Calculated properties

HSE06 run on Ti2Ni4ZnAl [P-3m1] finished: bulk modulus = 166 GPa